Calculated properties

According to hybrid DFT (HSE06), the Cu_Y defect in C-type Y2O3 (charge -1, spin 1/2, on the Y site with 6 O at a mean 2.28 Å, about C1 symmetry, nucleus: Y with 6 O at 2.24 to 2.32 Å, 3.29 Å from the atom with the most spin) (remark: hardly checked against measurements for such a metal; the isotropic part lacks core polarization) has an yttrium-89 principal hyperfine coupling closest to zero of 0.92 MHz, a ⁸⁹Y principal hyperfine coupling constant (intermediate in magnitude) of 1.19 MHz and a largest-magnitude principal component of A(⁸⁹Y) of 1.42 MHz.
At the hybrid DFT (HSE06) level, the C_O–Y_Al complex in sapphire (Al2O3) (charge +1, spin 1/2, about C1 symmetry, nucleus: Y with 6 O at 2.06 to 3.06 Å and 1 C at 2.49 Å, part of the defect, 2.49 Å from the atom with the most spin) (remark: a lower, rearranged state exists; the isotropic part lacks core polarization) shows an yttrium-89 principal hyperfine coupling closest to zero of -18.1 MHz, a ⁸⁹Y principal hyperfine coupling constant (intermediate in magnitude) of -18.7 MHz and a largest-magnitude principal component of A(⁸⁹Y) of -32.3 MHz.